Computed values

compound  space group  case  theory  remark  result  observed
ordered In0.5Al0.5Se  I4/mcm  (100)-oriented surface, 8.1 Å thick film  DFT-PBEsol  -  work function φ 5.08 eV  -
ScCuSe2  P3m1  (11-20)-oriented surface, 7.8 Å thick film  DFT-r2SCAN  -  electron affinity χ 3.69 eV  -
Mn3FePt2Ni6  Pmm2  -  mBEEF  -  N(E) within ~0.4 eV of E_F 0.558 states/eV per atom; electron spin polarization in an energy window around E_F -20.97 %; largest atomic spin magnetic moment 3.778 Bohr magnetons  -
In2SbSe  C2/m  -  DFT-r2SCAN  -  N(E) within ~0.4 eV of E_F 0.296 states/eV per atom; polycrystalline shear modulus in the Voigt-Reuss-Hill approximation 31.14 GPa; E_VRH 79.32 GPa; ν_H 0.274; longitudinal wave speed c_L in a polycrystal 3.850 km/s; polycrystalline shear wave velocity 2.149 km/s  -
Hg2B23P10As10Sb5  P1  near configuration  DFT-PBEsol  -  defect pairing energy (negative when pairing is favourable) -1.746 eV  -
Zr4NiS8  C2/m  -  optB88-vdW  -  N(E) within ~0.4 eV of E_F 0.360 states/eV per atom  -
NiCu3  I4/mmm  (100)-oriented surface, 8.9 Å thick film  r²SCAN-L  doubtful: it includes the strain energy of another functional's geometry  E_surf 1.79 J m⁻²  -
IrB  P-6m2  (11-20)-oriented surface, 7.5 Å thick film  DFT-HSE06  -  N(E) within ~0.2 eV of E_F 0.302 states/eV per atom  -
InGa3As2Sb2  Cm  -  DFT-HSE06  -  mean atomic volume 27.2 Å3/atom  -
NiCo2Ge2  P-6m2  (11-20)-oriented surface, 3.9 Å thick film  DFT-HSE06  not the ground state  total magnetic moment per atom 0.80 μB per atom  -
RuIr  P-3m1  -  DFT-r2SCAN  -  mean atomic volume 13.9 Å3/atom  -
PtSi2  Fm-3m  -  DFT-r2SCAN  -  unit cell dimension a 5.764 Å; density 8.713 g/cm3; average nearest-neighbor distance 2.496 Å; average distance from Pt to its 8 nearest neighbors 2.496 Å  -
CoAgAl2  Fm-3m  (110) surface, 8.5 Å film  WC  doubtful: it includes the strain energy of another functional's geometry  E_surf 1.30 J m⁻²  -
LaY3O6  R3  Hf_La, on 1 of 4 sublattice sites  DFT-PBEsol  -  net magnetic moment of the simulation cell (spin only) 0.926 Bohr magnetons; largest atomic spin magnetic moment 0.098 Bohr magnetons  -
chalcopyrite CuGaSe2  I-42d  -  HLE17  -  calculated largest E_g near the Fermi energy 0.889 eV; calculated energy gap between occupied and unoccupied states 0.889 eV  band gap 1.7 eV (chalcopyrite, 298 K)
MgTiN2  R-3m  (11-20)-oriented surface, 7.5 Å thick film  DFT (LDA)  -  valence band maximum below the vacuum level 4.44 eV  -